Calculated properties

With PBEsol ΔSCF on r²SCAN+rVV10 geometries, we obtain for a surface Mo atom (bonded to H and 10 Mo, and to C and Si of the adsorbate; 0.1 Å above the adsorbate-free surface's top heavy atom; one of 2 alike) beside reacted SiMe3Cl (split into C3H9Si (on Mo) and Cl (on Mo)) on bare Mo(110) slab (adsorbed at an areal density of 0.89/nm²) (remark: its lab check passed, but had no case like this; other products may be lower) a Mo 3d5/2 core-level binding energy (CLBE, Fermi-level reference, aligned to one measured peak) of 227.81 eV and an EB(Mo 3d5/2) − EB(substrate Mo 3d5/2) of -0.09 eV.